Computed values

CCSD(T)//ωB97X-D3(BJ) gives the gas-phase silylation ZnCl2 + Si2H6 → Zn(SiH3)Cl + SiH3Cl (remark: not checked against measurements; its basis overbinds saddles with such heavy atoms, so the barrier is probably too low) an activation enthalpy ΔH‡ at 298 K for the singlet pathway from isolated reactants of 123.4 kJ/mol.

ωB97M(2)//PBE0-D3(BJ) gives the gas-phase reaction Ca(NMe2)2 → CaH(NMe2) + MeN=CH2 (remark: not checked against measurements; the saddle lies below the separated products) a one-step activation enthalpy at 298 K of 91.4 kJ/mol.

ωB97M(2)//PBE0-D3(BJ) predicts that the gas-phase reaction Co(EtCp)2 + H2 → Co(EtCp)H + EtCpH (remark: not checked against measurements; the saddle lies below the separated products; a ground state's spin is unsure; the products need a change of spin; oxidative addition wasn't searched) has a ΔH^‡ at 298 K for one step, referenced to isolated reactants of 173.0 kJ/mol.

r2SCAN-D4//PBE0-D3(BJ) predicts that the gas-phase reaction vtms → SiH(CH3)3 + C2H2 (vtms: vinyltrimethylsilane, SiC5H12) (remark: the same calculation in ωB97M-V missed its lab check on main-group barriers) has a ΔH‡(298 K), single step of 356.0 kJ/mol.

ωB97M-V//PBE0-D3(BJ) gives the gas-phase reaction GeCl3(OiPr) → GeHCl3 + Me2CO (remark: not checked against measurements) a one-step activation enthalpy at 298 K of 248.2 kJ/mol, a one-step Gibbs energy of the transition state relative to the reactants at 298 K and 1 bar of 251 kJ/mol, a one-step Gibbs energy of the transition state relative to the reactants at 500 K and 1 bar of 253 kJ/mol and a one-step Gibbs energy of the transition state relative to the reactants at 700 K and 1 bar of 254 kJ/mol.

PBE0-D3(BJ)//ωB97X-D3(BJ) predicts that the gas-phase ligand exchange via proton transfer TiF4 + HN(CH3)2 → Ti(N(CH3)2)F3 + HF (remark: the same calculation in ωB97M-V missed its lab check on activation energies; the saddle lies below the separated products) has an activation enthalpy ΔH‡ at 298 K for the singlet pathway from isolated reactants of 53.5 kJ/mol.

PBE0-D3(BJ) gives the gas-phase reaction Ir(Me-amd)(chd) + H2 → IrH(chd) + HMe-amd (Me-amd: N,N'-dimethylacetamidinato, chd: 1,3-cyclohexadiene) (remark: not checked against measurements; the saddle lies below the separated products; oxidative addition wasn't searched) a ΔH^‡ at 298 K for one step, referenced to isolated reactants of 42.1 kJ/mol and an entropy of the transition state relative to the separated reactants at 298 K and 1 bar, single step of -128 J/(mol K).

ωB97M(2)//PBE0-D3(BJ) gives the gas-phase reaction Si(nPr)(OMe)3 + H2O → Si(nPr)(OH)(OMe)2 + MeOH (remark: not checked against measurements; the barrier from the reactants' complex may be much higher) a ΔH^‡ at 298 K for one step, referenced to isolated reactants of 96.5 kJ/mol.

r2SCAN-D4//ωB97X-D3(BJ) predicts that the gas-phase reaction Si(CH3)3(NHSi(CH3)3) + Si(NH2)(OSiH3)3 → Si(CH3)3(NHSi(OSiH3)3) + Si(CH3)3(NH2) (second reactant: a molecular model of an amino group on oxide; surface modeled: silicon oxynitride) (remark: not checked against measurements) has an activation enthalpy ΔH‡ at 298 K for the singlet pathway from isolated reactants of 124.9 kJ/mol.

r2SCAN-D4//ωB97X-D3(BJ) predicts that the gas-phase reaction SiCl3(CH2CH2CH3) + SiF(OH)(OSiH3)2 → SiCl2(CH2CH2CH3)(OSiF(OSiH3)2) + HCl (second reactant: a molecular model of a silanol beside a fluoride; surface modeled: silica) (remark: not checked against measurements; part of the path wasn't followed, so the barrier may be higher) has an activation enthalpy ΔH‡ at 298 K for the singlet pathway from isolated reactants of 53.2 kJ/mol.

r2SCAN-D4//PBE0-D3(BJ) predicts that the gas-phase reaction Ga(tBu)3 + HF → Ga(tBu)2F + isobutane (remark: not checked against measurements; the barrier from the reactants' complex may be much higher) has a ΔH^‡ at 298 K for one step, referenced to isolated reactants of -10.7 kJ/mol.

CCSD(T)//PBE0-D3(BJ) gives the gas-phase reaction Nb(N(CH3)2)5 → Nb(CH3NCH2)(N(CH3)2)3 + HN(CH3)2 (remark: the same calculation in ωB97M-V missed its lab check on main-group barriers) a ΔH‡(298 K), single step of 131.1 kJ/mol.

PBE0-D3(BJ) predicts that the gas-phase reaction Ta(OEt)5 + H2 → TaH(OEt)4 + EtOH (remark: not checked against measurements; the saddle lies below the separated products) has a ΔH^‡ at 298 K for one step, referenced to isolated reactants of 102.2 kJ/mol and an entropy of the transition state relative to the separated reactants at 298 K and 1 bar, single step of -125 J/(mol K).

r2SCAN-D4//ωB97X-D3(BJ) predicts that the gas-phase silylation TaF5 + SiH2Cl2 → Ta(SiHCl2)F4 + HF (remark: not checked against measurements; the saddle lies below the separated products) has an activation enthalpy ΔH‡ at 298 K for the singlet pathway from isolated reactants of 158.6 kJ/mol.

ωB97M-V//PBE0-D3(BJ) predicts that the gas-phase reaction ScEt3 + NH3 → ScEt2(NH2) + C2H6 (remark: not checked against measurements; the reactants first form a complex; the barrier from the reactants' complex may be much higher) has a ΔH^‡ at 298 K for one step, referenced to isolated reactants of -40.8 kJ/mol, a single-step Gibbs energy of the transition state relative to separated reactants at 298 K and 1 bar of 5 kJ/mol, a single-step Gibbs energy of the transition state relative to separated reactants at 500 K and 1 bar of 36 kJ/mol and a single-step Gibbs energy of the transition state relative to separated reactants at 700 K and 1 bar of 67 kJ/mol.

PBE0-D3(BJ) predicts that the gas-phase reaction SiEt(OMe)3 → SiH(OMe)3 + C2H4 (remark: not checked against measurements) has a one-step activation enthalpy at 298 K of 337.0 kJ/mol and an entropy of activation at 298 K and 1 bar (one step) of -28 J/(mol K).

r2SCAN-D4//PBE0-D3(BJ) predicts that the gas-phase reaction Rh(MeCp)(cod) + H2 → RhH(cod) + MeCpH (cod: 1,5-cyclooctadiene) (remark: not checked against measurements; the saddle lies below the separated products; oxidative addition wasn't searched) has a ΔH^‡ at 298 K for one step, referenced to isolated reactants of 132.8 kJ/mol.

CCSD(T)//PBE0-D3(BJ) predicts that the gas-phase reaction In(iBu)3 → InH(iBu)2 + Me2C=CH2 (remark: not checked against measurements) has a one-step activation enthalpy at 298 K of 125.9 kJ/mol.

CCSD(T)//ωB97X-D3(BJ) gives the gas-phase proton-transfer reaction GeH4 + HCl → GeH3Cl + H2 (remark: the same calculation in ωB97M-V missed its lab check on activation energies; its basis overbinds saddles with such heavy atoms, so the barrier is probably too low) an activation enthalpy ΔH‡ at 298 K for the singlet pathway from isolated reactants of 179.6 kJ/mol.

PBE0-D3(BJ) predicts that the gas-phase reaction CH3C(CH2)NC(CH3)NCCH2 → CH3C(CH2)NCCH2 + CH2CNH (remark: the same calculation in ωB97M-V missed its lab check on main-group barriers) has a ΔH‡(298 K), single step of 232.7 kJ/mol and an activation entropy at 298 K and 1 bar (one step) of 17 J/(mol K).

CCSD(T)//ωB97X-D3(BJ) gives the gas-phase ligand exchange Si(CH3)4 + Si2H6 → SiH(CH3)3 + CH3SiH2SiH3 (remark: not checked against measurements) an activation enthalpy ΔH‡ at 298 K for the singlet pathway from isolated reactants of 301.8 kJ/mol.

PBE0-D3(BJ) predicts that the gas-phase reaction Ti(N(CH3)2)2Cl2 → Ti(CH3NCH2)Cl2 + HN(CH3)2 (remark: the same calculation in ωB97M-V missed its lab check on main-group barriers; the saddle lies below the separated products) has a ΔH‡(298 K), single step of 148.2 kJ/mol and an activation entropy at 298 K and 1 bar (one step) of -14 J/(mol K).

PBE0-D3(BJ) gives the gas-phase reaction Al(CH3)2F → Al(CH2)F + CH4 (remark: the same calculation in ωB97M-V missed its lab check on main-group barriers) a ΔH‡(298 K), single step of 326.9 kJ/mol and an activation entropy at 298 K and 1 bar (one step) of -12 J/(mol K).

ωB97M-V//ωB97X-D3(BJ) gives the gas-phase abstraction Ru(cymene)(tmm) + CH3 → Ru(cyclo[C(C(CH3)2)CHCHC(CH3)CHCH])(tmm) + CH4 (cymene: p-cymene, tmm: trimethylenemethane) (remark: this method missed its lab check on activation energies) a 298 K activation enthalpy for the doublet channel measured from the separated-reactant asymptote of 32.2 kJ/mol.

PBE0-D3(BJ)//ωB97X-D3(BJ) predicts that the gas-phase protolysis MoO2Br2 + CH3CH(CH3)OH → MoO2(CH3CH(CH3)O)Br + HBr (remark: the same calculation in ωB97M-V missed its lab check on activation energies) has an activation enthalpy ΔH‡ at 298 K for the singlet pathway from isolated reactants of 18.8 kJ/mol.

ωB97M-V//PBE0-D3(BJ) predicts that the gas-phase reaction AlHF2 → AlF + HF (remark: this method missed its lab check on main-group barriers) has a ΔH‡(298 K), single step of 302.7 kJ/mol.

CCSD(T)//PBE0-D3(BJ) gives the gas-phase reaction Sn(tBu)(NMe2)3 → SnH(NMe2)3 + Me2C=CH2 (remark: not checked against measurements) a one-step activation enthalpy at 298 K of 307.8 kJ/mol.

PBE0-D3(BJ)//ωB97X-D3(BJ) predicts that the gas-phase proton-transfer reaction RhCl3 + HCOOH → Rh(HCOO)Cl2 + HCl (remark: the same calculation in ωB97M-V missed its lab check on activation energies; a ground state's spin is unsure) has an activation enthalpy ΔH‡ at 298 K for the singlet pathway from isolated reactants of -20.5 kJ/mol.

CCSD(T)//ωB97X-D3(BJ) gives the gas-phase reaction H2O + cyclo[NHSiH2NHSiH2] → NH2SiH2NHSiH2OH (second reactant: a molecular model of a silazane ring of two Si; surface modeled: silicon nitride) (remark: not checked against measurements; a structure keeps a stray imaginary mode) an activation enthalpy ΔH‡ at 298 K for the singlet pathway from isolated reactants of 55.6 kJ/mol.

PBE0-D3(BJ) gives the gas-phase reaction Si(OEt)4 + H2O → Si(OH)(OEt)3 + EtOH (remark: not checked against measurements; the barrier from the reactants' complex may be much higher) a ΔH^‡ at 298 K for one step, referenced to isolated reactants of 80.7 kJ/mol and an entropy of the transition state relative to the separated reactants at 298 K and 1 bar, single step of -168 J/(mol K).

ωB97M-V//ωB97X-D3(BJ) gives the gas-phase reaction Al(CH3CH(CH3)O)(CH3)2 + cyclo[NHSiH2NHSiH2] → Al(cyclo[NSiH2NHSiH2])(CH3)2 + CH3CH(CH3)OH (second reactant: a molecular model of a silazane ring of two Si; surface modeled: silicon nitride) (remark: not checked against measurements; the saddle lies below the separated products; a structure keeps a stray imaginary mode) an activation enthalpy ΔH‡ at 298 K for the singlet pathway from isolated reactants of -35.6 kJ/mol.

r2SCAN-D4//PBE0-D3(BJ) predicts that the gas-phase reaction InMe2(NHiPr) → InHMe2 + HN=CMe2 (remark: not checked against measurements) has a one-step activation enthalpy at 298 K of 101.8 kJ/mol.